Calculated properties

r²SCAN+rVV10 predicts that an I atom (in HfI3; bonded to Hf; accepting an H bond from O; one of 3 alike) of the adsorbed product of the step O-H* + HfI4 → O-HfI3* + HI on α-cristobalite SiO2(101) with 4.9 single silanols per nm² (coverage 0.61 per nm²) (remark: the product may have lower forms) has a d(I–Hf) of 2.77 Å, an accepted H-bond length (H···acceptor, O donor) of 2.60 Å and a z − z(top heavy atom of the adsorbate-free surface) of 1.7 Å.